First-principles data

Compound & Space group & System & Functional & Remark & Vacuum work function [eV] \\
\hline
Cu$_2$Sb$_2$S$_5$ & - & titanium substituting for antimony (TiSb) in a sheet, 1 in 8 & r²SCAN+D3(BJ)-ATM & - & 6.02 \\
W$_3$Al$_8$ & - & film with its surfaces parallel to the (100) planes, about 13 Å thick ({320} on the underlying tetragonal axes), with Co for the outermost Al & HSE & doubtful & 4.42 \\
CoCuIn3 & P3m1 & (11-20) surface, 8.8 Å film & GGA-PBEsol & - & 4.38 \\
(100)-oriented Cd$_4$FeOSe$_4$ surface & I-4, tetragonal & 4.5 Å film & GGA-PBEsol & - & 5.16 \\
(100)-oriented Co$_2$Pt surface & C2/m, monoclinic & 7.7 Å film & HSE & - & 4.51 \\
(101)-oriented PdFeOTe surface & P4/nmm, tetragonal & 7.0 Å film & BEEF-vdW & - & 4.84 \\
(11-20)-oriented BaPt$_2$In surface & P6$_3$/mmc, hexagonal & 11.6 Å film & r²SCAN+SOC & - & 3.26 \\
(100)-oriented SrRuAgP surface & P4/nmm, tetragonal & 4.0 Å film & GGA-PBEsol & - & 3.99 \\
(11-20)-oriented Ti$_2$Mo$_3$ surface & R-3m, rhombohedral & 6.6 Å film & BEEF-vdW & - & 4.75 \\
(311)-oriented L12 MnNi$_3$ surface & - & 5.3 Å film & GGA-PBEsol & - & 4.52 \\
(100)-oriented Mg$_2$LaZn$_2$ surface & I4/mmm, tetragonal & 6.5 Å film & GGA-PBEsol & - & 3.36 \\
SrPtAuSn2 & P4/nmm & (100) surface, 7.0 Å film & TASK & doubtful: the cell's symmetry or starting geometry may have kept it from a lower structure & 3.48 \\
FeNi3P2 & C2/c & (110) surface, 13.5 Å film & DFT-LDA & - & 4.99 \\
(100)-oriented Ca$_4$Zn$_3$In surface & I4/mmm, tetragonal & 13.0 Å film & r²SCAN & - & 3.17 \\
(100)-oriented Pt$_4$CuGa surface & C2/m, monoclinic & 5.5 Å film & HSE & - & 5.67 \\
(11-20)-oriented Ag$_3$Al surface & R-3m, rhombohedral & 4.3 Å film & r²SCAN & - & 4.41 \\
(10-10)-oriented Sr$_5$Mg surface & R32, rhombohedral & 4.0 Å film & r²SCAN & - & 2.58 \\
(101)-oriented Pt$_5$Zn$_4$Ga surface & P4/mmm, tetragonal & 11.2 Å film & vdW-DF2 & - & 5.06 \\
(001)-oriented MnPt$_6$Ni$_5$ surface & P2/m, monoclinic & 6.5 Å film & r²SCAN & doubtful & 5.02 \\
(11-20)-oriented Sn$_3$Ge$_4$C surface & P3m1, trigonal & 8.1 Å film & GGA-PBEsol & - & 4.52 \\
RhNi$_3$Se$_8$ & P-3m1, trigonal & two-dimensional (2D) nanosheet, 2 layers & optB86b-vdW & - & 5.38 \\
(100)-oriented Zn$_2$Ga$_2$Al$_3$ surface & C2/m, monoclinic & 5.7 Å film & HSE & - & 4.37 \\
Ti3Al7 & C2/m & (110) surface, 3.7 Å film & HSE & - & 4.19 \\
TiTa2Te4 & C2/m & (110) surface, 6.9 Å film & r²SCAN & doubtful & 4.54 \\